Computed values

Q: What does LAK with a full core hole on r2SCAN geometries give for an O atom (neighbours Ga at 1.87 Å (which has 4 O), Ga at 1.91 Å (5 O), Zn at 2.15 Å (4 O), Zn at 2.24 Å (3 O); 3.17 Å from the defect) at an O vacancy (charge 0; the missing O was bonded to 1 Ga and 3 Zn; nearest metals Ga at 1.6 Å, Zn at 1.8 Å, Zn at 1.8 Å, Zn at 3.1 Å and Ga at 3.4 Å) in amorphous InGaZnO4 (cooled at 3 K/ps) (remark: such values missed their lab check; a learned potential made the glass)?
A: The shift of the onset of the O K-edge absorption (relative to the same atom without the defect) is -0.01 eV and the shift of the centroid of the O K-edge absorption (relative to the same atom without the defect) is 0.00 eV.

Task: estimate the transition-state theory on optB88-vdW//r2SCAN+rVV10 result for the reaction Mo(CO)6 → Mo(CO)5* + CO at a full inhibitor layer of pivalic acid (bound by tBuCOOH + OH* → C5H9O2* + H2O; 2.8 per nm²) on a-SiO$_2$ slab with 4.1 surface OH per nm² (A = 1.45 nm², P = 10 Pa) (remark: not checked against measurements; one patch of a glass that a learned potential made; the slab has a lower form; with estimated vibrations).
Answer: log10 of the rate constant of the reaction from the adsorbed state in s⁻¹ (250 °C) -6.8